Q: What does DFT-PBEsol give for tetragonal (P42/nmc) HfO2 with Dy on 18.8% of the cation sites and compensating vacancies on 4.69% of the O sites (stress-free, one quasi-random Hf26Dy6O61 cell) (remark: not checked against measurements; the tetragonal cell is distorted, and is tetragonal only on average; nearer to cubic than to tetragonal)?
A: The smallest pseudocubic lattice constant is 5.106 Å, the intermediate pseudocubic lattice parameter is 5.116 Å and the max(a_pc, b_pc, c_pc) is 5.138 Å.

Task: estimate the DFT (LDA) result for Gd-doped monoclinic Hf0.5Zr0.5O2 (P21/c) with Gd on 12.5% of cation sites and charge-compensating vacancies on 3.12% of O sites (clamped to the polar phase's (001) plane at +2% biaxial strain, in its own lowest orientation, one quasi-random Hf14Zr14Gd4O62 cell) (remark: not checked against measurements).
Answer: smallest pseudocubic lattice constant 5.131 Å, intermediate pseudocubic lattice parameter 5.144 Å and max(a_pc, b_pc, c_pc) 5.310 Å

Task: estimate the DFT-PBEsol result for tetragonal (P42/nmc) HfO2 with Ca on 3.12% of the cation sites and compensating vacancies on 1.56% of the O sites (clamped to the polar phase's (111) plane at +3% biaxial strain, in its own lowest orientation, one quasi-random Hf31CaO63 cell) (remark: not checked against measurements; the tetragonal cell is distorted, and is tetragonal only on average).
Answer: smallest pseudocubic lattice constant 5.096 Å, intermediate pseudocubic lattice parameter 5.134 Å and max(a_pc, b_pc, c_pc) 5.188 Å

Task: estimate the DFT-PBEsol result for monoclinic Hf0.5Zr0.5O2 (P21/c) alloyed with Ge and Ti at 6.25% and 6.25% of the metal sites, respectively (stress-free, one quasi-random Hf14Zr14Ge2Ti2O64 cell) (remark: not checked against measurements).
Answer: smallest pseudocubic lattice constant 5.077 Å, intermediate pseudocubic lattice parameter 5.130 Å and max(a_pc, b_pc, c_pc) 5.291 Å